Computed values

Calculations on COTe (space group R3m) with rVV10 yield an electron band mass of 0.94 mₑ.

Calculations on Cd4SSe3 (space group Pmm2) (on the lattice of Hg4SSe3) with r²SCAN+rVV10 yield an electron band mass of 0.10 mₑ.

Calculations on Pb3SSnTe3 (space group Cm, #8) with DFT-PBEsol (remark: doubtful) yield an electron band mass of 0.13 mₑ.

With HSE06+D3(BJ), we obtain for C12H16Cl4N2O6Pt (space group P-1) (at 2 GPa) an electron band mass of 1.92 mₑ.

Calculations on face-centered cubic argon with HSE06+D3 yield an electron band mass of 0.61 mₑ. As measured, it has an electron mass of 0.5 m_e (solid, from Wannier series of Xe impurity, impurity exciton spectra).

With rVV10, we obtain for C6H2B2Cl2O4 (space group P-1, #2) (P = 6 GPa) an electron band mass of 1.18 mₑ.

With HSE06+D3, we obtain for Br2I6NbTa (space group C2, #5) (+1.5% [010] uniaxial strain, lateral dimensions fixed) an electron band mass of 1.86 mₑ.

Calculations on Al3As3In2P2 (space group Imm2, #44) with DFT-PBEsol yield an electron band mass of 0.12 mₑ.

With SOGGA11, we obtain for B4BiP3 (space group I-42m, #121) an electron band mass of 0.20 mₑ.

With HSEsol+SOC, we obtain for RbRhS2 (space group R3m, #160) an electron band mass of 0.40 mₑ.

With HSE06+D3(BJ), we obtain for C3H5N3O8 (space group Cmc2_1, #36) ((001) plane strained biaxially by -0.5%) (remark: doubtful) an electron band mass of 5.99 mₑ.

With HSE06+D3(BJ), we obtain for As2C2F12N2Te4 (space group P2_1/c, #14) (remark: doubtful) an electron band mass of 2.97 mₑ.